crystal  space group  theory  result
ZnNi9O10  #2  HSE06  largest atom-resolved magnetic moment 1.69 μ_B; spontaneous magnetization 0.13 T; energy change from FM to the most stable non-FM ordering -94 meV per magnetic atom
L10 CrPt  -  r2SCAN  mean atomic volume 14.3 A^3/atom